Formula  Space group  System  Method  Remark  Result
Ti  P63/mmc  Ru migration by the interstitial mechanism  r²SCAN  this method missed its lab check  height of the highest saddle point above the substitutional configuration of the diffusing atom 1.57 eV
diamond-cubic Ge  Fd-3m  S on Ge's site next to a vacancy of Ge, at the measured lattice, charge +1, spin 1/2, about Cs symmetry, nucleus: S with 3 Ge at 2.41 Å, part of the defect, 3.95 Å from the atom with the most spin  HSE06  probably depends on the cell's size; sensitive to the k-mesh; the isotropic part lacks core polarization  ³³S A-tensor eigenvalue with the smallest absolute value -0.71 MHz; intermediate-magnitude principal value of the ³³S hyperfine tensor -0.98 MHz; ³³S principal hyperfine coupling constant of largest magnitude -1.21 MHz
zinc-blende GaAs  F-43m  Sn on Ga's site next to a vacancy of As, in its lowest form at each charge  r²SCAN  -  algebraically smallest eigenvalue of Pij, the elastic dipole tensor, in the +2 charge state with EF at the valence-band edge (positive if the crystal expands) 2.2 eV; elastic dipole tensor, middle principal component, q = +2, EF at VBM, positive if the defect expands the lattice 5.8 eV; largest principal elastic dipole component, q = +2, Fermi level referenced to and set at the VBM (positive sign for lattice dilation) 5.8 eV
unsupported 6-cation-layer (100) slab cleaved from ferroelectric o-Hf0.5Zr0.5O2 (Pca21)  -  polar c axis, alternating Hf and Zr planes, under +3% biaxial strain, clean surfaces  r2SCAN+rVV10  not checked against measurements; it may have no barrier to the lower form; only metastable  surface stress f along the 5.19 Å cell axis (f > 0 for tension) -2.97 N/m; tension-positive surface stress at right angles to the cell's 5.19 Å side -3.54 N/m; shear surface stress abs(f12) (axis 1 along the 5.19 Å lattice vector) 0.89 N/m
H-saturated Si(001)-(2×1) surface  -  neutral Al atom on Si's site, slab area 2.36 nm² per cell  r2SCAN+rVV10  this method missed its lab check; a state is metallic, and so sensitive to the k-mesh  E_seg from layer 9 to layer 6, negative if favourable -0.01 eV; segregation energy from the ninth atomic layer to the top atomic layer, with that site's H gone to the gas as ½ H2 (negative if favourable) -0.23 eV
reaction Zr(MeCp)2* + H* → Zr(MeCp)* + MeCpH* on Si-terminated ZrSi2(021) (axes c < a < b)  -  MeCpH: 1-methylcyclopentadiene  harmonic transition-state theory on rev-vdW-DF2  this method missed its lab check on barriers; the saddle is only one stage's, and another may be higher; DFT didn't follow the whole path  200 °C forward rate constant per site at unit coverages, log10(k/s⁻¹) -9.2; 300 °C forward rate constant per site at unit coverages, log10(k/s⁻¹) -5.2; 400 °C forward rate constant per site at unit coverages, log10(k/s⁻¹) -2.4; log10 of the reverse reaction rate per site in s⁻¹ at unit coverages and 300 °C -5.5
extra oxygen atom in an interstitial position near the boundary between HfO2/SiO2 and the (001) face of Si0.5Ge0.5 strained to match silicon  -  a-SiO2 region, 0.8 Å from interface 1 (top face of Si0.5Ge0.5(001) facing SiO2), 2×Si at q = 0, 2×Si at q = -2  TASK  one site in one model; shallow levels aren't counted; includes a wider rearrangement of the stack; its rebonding leaves an atom further out short of a bond; its depth differs with its charge  charge state with minimum formation energy at the Si0.5Ge0.5 VBM 0.00 e; stable defect charge state at EF = EC of Si0.5Ge0.5 -2 e
amorphous indium gallium zinc oxide with an atomic ratio of In:Ga:Zn = 1:3:6  -  O atom (bonded to 1 In and 3 Zn; 3.47 Å from the defect) at an O vacancy holding one H (charge +1; as H on metal; the missing O was bonded to 1 Ga and 3 Zn; nearest metals Zn at 1.7 Å, Zn at 2.1 Å, Ga at 2.7 Å, Zn at 2.7 Å and Ga at 3.5 Å)  HSE06 on r2SCAN geometries  such values missed their lab check; a learned potential made the glass  oxygen-17 quadrupolar coupling C_Q -0.98 MHz
amorphous In-Ga-Zn oxide (In:Ga:Zn = 1:2:1)  -  O atom (bonded to 1 In, 1 Ga and 2 Zn; 3.62 Å from the defect) at an O vacancy holding one H (charge -1; as H on metal; the missing O was bonded to 2 Ga and 1 Zn; nearest metals Ga at 1.4 Å, Ga at 2.1 Å, Zn at 2.6 Å, Ga at 2.9 Å and Ga at 3.1 Å)  HSE06 on r2SCAN geometries  such values missed their lab check; a learned potential made the glass; it may ionize in a larger cell; metals trap two of the electrons, and in HSE06 such forms are almost never as stable as charge +1; the sign means little, as η is near 1  oxygen-17 quadrupolar coupling C_Q 2.27 MHz
hydroxylated anatase TiO2(001) surface (4.7 terminal OH/nm²)  -  O atom (in C4H10AlO; bonded to C and Al; accepting an H bond from O) of the adsorbed product of the step O-H* + AlMe2(OiPr) → O-AlMe(OiPr)* + CH4, at a coverage of 0.78/nm²  r2SCAN on r2SCAN+rVV10 geometries  the real surface's full reconstruction is left out; the product may have lower forms  Bader charge on O in the ground state -1.34 e; net Bader charge of the core-ionized oxygen atom, core-hole charge included -0.77 e; Bader electron gain ΔN of the adsorbate in response to core ionization (overestimates the transferred charge) 0.17
amorphous In-Zn oxide (In:Zn = 5:1)  -  In atom (with a share of the trapped electrons; neighbours O at 2.11, 2.17, 2.17 and 2.62 Å; nearest metal In at 2.78 Å; 3.29 Å from the defect) at interstitial H (charge -1; as a hydroxyl; nearest metals In at 2.7 Å, In at 2.7 Å, In at 2.9 Å, In at 3.3 Å and In at 3.3 Å)  HSE06 ΔSCF on r2SCAN geometries  not checked against measurements; a learned potential made the glass; metals trap two of the electrons, and in HSE06 such forms are almost never as stable as charge +1; includes a lasting rearrangement of the glass; without the cell's charged background, about 0.2 eV higher per unit of positive charge  In 3d core-level binding energy shift relative to the In average in the defect-free film -0.36 eV
pristine cobalt (0001) substrate  -  adsorbed product of the step SiH2* → SiH* + H* (earlier: SiH4 dissociates at its bond to H, then the fragment gives H to the face), at a coverage of 1.19/nm²  r2SCAN on r2SCAN+rVV10 geometries  the product may have lower forms  WF after adsorption 4.60 eV
monoclinic zirconium oxide  P2_1/c, No. 14  nickel-for-zirconium substitution (Ni_Zr), charge +1, spin 1/2, about C1 symmetry, nucleus: Zr with 7 O at 2.04 to 2.42 Å, 2.42 Å from the atom with the most spin  PBEsol on HSE06 geometries  not checked against measurements; a lower, rearranged state exists  quadrupolar coupling constant of ⁹¹Zr -44.3 MHz
gas-phase dissociation PtCl2(tmeda)⁺ → PtCl(tmeda) + Cl⁺  -  tmeda: tetramethylethylenediamine  ωB97M-V//ωB97X-D3(BJ)  not checked against measurements  E_diss at 0 K 9.31 eV
Ta4N3  I4/mmm  interstitial Ni, vacancy-ordered rock-salt structure  r²SCAN  -  Bader charge on Ni -1.40 e; magnetic moment on the Ni atom 0 μB; trace of the relaxation volume tensor 10.6 Å^3; d_min(Ni-Ta) 2.25 Å
Al4Sb3As  P-43m  interstitial P, an ordered alloy  DD-RSH-CAM  the guest may have taken a host atom's site  nearest-neighbour P–Al distance, charge state +3 2.44 Å
cubic indium(III) phosphide  F-43m, No. 216  phosphorus self-interstitial (P_i), charge +3, Td symmetry, atom: the defect's P, with 4 P as neighbours  r²SCAN  further local modes may be missing; may depend on the cell's size and k-points  highest local vibrational mode (LVM) frequency with only this atom allowed to move 246 cm-1; single-atom vibrational frequency along the axis of intermediate stiffness with all other atoms frozen 243 cm-1; ν̃_E (softest axis, all other atoms fixed) 242 cm-1
ZnSnO3 (amorphous)  -  reaction Zn-O + H2O → Zn-OH + H-O of one molecule with one Zn-O bond, one 2.01 Å bond, chosen for its low-lying saddle point, between the attacked Zn (bonded to 4 O) and the leaving O (bonded to 2 Sn and 1 Zn, at 98° and 132° to the bond)  rev-vdW-DF2 on r2SCAN+rVV10 geometries  barely checked against measurements; a learned potential made the glass; other bonds change too; probably about 0.2 eV too low, to judge by coupled cluster on molecules; the search is unsure in glasses with a metal; includes a lasting rearrangement of the glass  saddle-point energy (isolated molecule + pristine glass taken as zero) 0.35 eV
FSG dielectric (SiOF) with [F] = 7 at.% (Si36F8O68)  -  reaction Si-O + H2S → Si-SH + H-O of one molecule with one Si-O bond, single bond of length 1.62 Å chosen for a low saddle-point energy, nearest neighbours 1 F and 3 O for the attacked Si and 2 Si for the leaving O, angle at the latter 122°  r2SCAN on r2SCAN+rVV10 geometries  the same calculation in r2SCAN+rVV10 missed its lab check on reaction energies; the glass is a bond-switching model  energy change on reaction, starting from the free gas and the gas-free glass (negative when favoured) 0.97 eV
adsorbed CH3CHO on Ni(111)  -  -  detailed balance with unit sticking on optB88-vdW//rev-vdW-DF2  the same calculation in rev-vdW-DF2 missed its lab check on binding energies  desorption rate constant at 200 °C, log10(k/s⁻¹) 8.8; desorption rate constant at 300 °C, log10(k/s⁻¹) 10.3; desorption rate constant at 400 °C, log10(k/s⁻¹) 11.4
reaction Hf(NH3)(Cp)* → Hf(NH2)(Cp)* + H* on Hf/N-terminated HfN(100)  -  -  harmonic transition-state theory on optB88-vdW//rev-vdW-DF2  the same calculation in rev-vdW-DF2 missed its lab check on barriers; the barrier may be too low, as DFT didn't follow the whole path  log10(kf/s⁻¹) at 200 °C 10.5; log10(kf/s⁻¹) at 300 °C 10.7; log10(kf/s⁻¹) at 400 °C 10.9; log10 of the reverse reaction rate per site in s⁻¹ at unit coverages and 300 °C -7.7
amorphous In-Ga-Zn oxide (In:Ga:Zn = 10:1:1)  -  In atom (neighbours O at 2.06, 2.07, 2.20 and 2.24 Å; nearest metal In at 2.98 Å; 1.99 Å from the defect) at an O vacancy holding one H (charge 0; as H on metal; the missing O was bonded to 4 In; nearest metals In at 1.9 Å, In at 2.0 Å, In at 2.5 Å, In at 2.9 Å and In at 4.1 Å)  LAK on r2SCAN geometries  a learned potential made the glass; it may ionize in a larger cell; this form is never the stable one in HSE06  atomic s spin population ρs in the PAW sphere 0.056 electrons; p-orbital spin population in the atom's PAW sphere 0.049 electrons; d-orbital spin population in the atom's PAW sphere 0.006 electrons
elementary step (CH3)3CNH2* → CH3C(CH2)(CH3)NH2* + H* on Cl-covered Ru(0001) with 5.9 preadsorbed Cl atoms per nm²  -  cell cross-section 1.02 nm^2  optB88-vdW//rev-vdW-DF2  the same calculation in rev-vdW-DF2 missed its lab check on clean surfaces' barriers  energy barrier for the surface reaction from the adsorbed initial state 1.00 eV; transition-state energy relative to that on the clean surface, both referenced to the gas phase 0.34 eV
amorphous oxide of In and Ga in the atomic ratio 1:5  -  O atom (of a hydroxyl; neighbours Ga at 1.84 Å (which has 4 O), In at 2.15 Å (6 O); H at 0.987 Å; 0.99 Å from the defect) at interstitial H (charge +1; as a hydroxyl; nearest metals Ga at 2.2 Å, Ga at 2.5 Å, In at 2.6 Å, Ga at 2.8 Å and Ga at 3.0 Å)  LAK on r2SCAN geometries  such values missed their lab check; a learned potential made the glass  oxygen-17 quadrupolar coupling C_Q 5.88 MHz; electric-field-gradient (EFG) asymmetry η 0.85
amorphous indium gallium zinc oxide with an atomic ratio of In:Ga:Zn = 2:1:1  -  O atom (neighbours In at 2.02 Å (which has 5 O), In at 2.06 Å (6 O), In at 2.12 Å (6 O)), sample 6, generated by quenching, no defect introduced, smeared by 1 eV, energy axis anchored to the peak position measured for ZnO  r2SCAN with a full core hole  such values missed their lab check; a learned potential made the glass  oxygen K-edge photoabsorption onset (defined by σ reaching 0.25 Mb) 531.16 eV; O K-edge absorption centroid position in the 528–548 eV window 538.69 eV; energy position of peak 1 of 3 in the O K-edge X-ray absorption near-edge structure 532.5 eV; energy of the 2nd of 3 maxima in the oxygen K-edge X-ray absorption spectrum 539.9 eV; hν at O K-edge XAS peak 3 of 3 544.6 eV
amorphous indium gallium zinc oxide with an atomic ratio of In:Ga:Zn = 3:2:1  -  Zn atom (bonded to 4 O; 3.38 Å from the defect) at interstitial H (charge -1; as H on metal; nearest metals Zn at 1.7 Å, In at 2.0 Å, Ga at 3.0 Å, In at 3.3 Å and Zn at 3.4 Å)  r²SCAN  not checked against measurements; a learned potential made the glass; usually not the lowest form at this charge; includes a lasting rearrangement of the glass; without the cell's charged background, about 0.2 eV higher per unit of positive charge; with the core hole its sign may differ  ΔEB(Zn 1s, initial state) with respect to the pristine-film Zn average -0.37 eV; initial-state Zn 1s core-level binding energy shift relative to the same atom in the defect-free structure 0.20 eV
reaction RhCp(CO)2* → Rh(cyclo[CCHCHCHCH])(CO)2* + H* on Rh(211) precovered with 7.9 O per nm²  -  cell cross-section 1.78 nm^2  r2SCAN+rVV10//rev-vdW-DF2  the same calculation in rev-vdW-DF2 missed its lab check on clean surfaces' barriers; the layer rearranges into a higher form than its reference, and a lower one may exist; the slab's lower magnetic state isn't used  Ea,app (from the gas-phase reactant) -1.95 eV
O diffusion along the Σ13 (320)[001] symmetric tilt grain boundary in fcc Cu  -  -  PBEsol  the same calculation in r2SCAN missed its lab check  substitutional O energy relative to the most stable O site there 0.11 eV; energy difference between interstitial O and the most stable state of O there 0.00 eV
Ga2O3 (amorphous)  -  reaction Ga-O + H2 → Ga-H + H-O of one molecule with one Ga-O bond, for one representative 1.84 Å Ga–O bond, attacked Ga coordinated by 5 O, leaving O by 3 Ga, at 99° and 129° to the breaking bond  transition-state theory on r2SCAN+rVV10  not checked against measurements; a learned potential made the glass; other bonds change too; reducing the cations instead may be far more favourable; the attacked bond doesn't fully break; no tunnelling or back reaction  log10(A/s⁻¹) at 25 °C (ZPE term included in A) 12.0; log10(A/s⁻¹) at 400 °C (ZPE term included in A) 11.9; log10(A/s⁻¹) at 900 °C (ZPE term included in A) 11.7
amorphous oxide of In and Ga in the atomic ratio 2:1  -  O atom (neighbours In at 2.05 Å (which has 6 O), In at 2.12 Å (6 O), In at 2.17 Å (6 O), In at 2.65 Å (5 O); 2.75 Å from the defect) at an O vacancy (charge 0; the missing O was bonded to 2 In and 1 Ga; nearest metals In at 1.6 Å, Ga at 1.7 Å, In at 2.6 Å, In at 3.3 Å and In at 3.6 Å)  r²SCAN  not checked against measurements; a learned potential made the glass; with the core hole its sign may differ  ΔEB(O 1s, initial state) with respect to the pristine-film O average -0.04 eV; initial-state O 1s core-level binding energy shift relative to the same atom in the defect-free structure 0.35 eV
ordered Sc0.125Al0.875N  Cm, No. 8  gold-for-aluminum substitution (Au_Al), chemically ordered alloy, 2a site, 4 N neighbors, mean bond length 1.91 Å  DD-RSH-CAM  -  nearest-neighbour Au–N distance, charge state +4 2.01 Å; displacement of Au from the lattice site in charge state +4 0.72 Å; nearest-neighbour Au–N distance, charge state +1 2.12 Å; displacement of Au from the lattice site in charge state +1 0.31 Å; nearest-neighbour Au–N distance, charge state 0 2.13 Å; displacement of Au from the lattice site in charge state 0 0.19 Å
dissociation of Al(N(CH3)2)3* into Al(N(CH3)2)2* and N(CH3)2* on Al-terminated Ni2Al3(10-11)  -  -  RPBE//rev-vdW-DF2  -  energy barrier for the surface reaction from the adsorbed initial state 0.92 eV; Ea,app (from the gas-phase reactant) -0.65 eV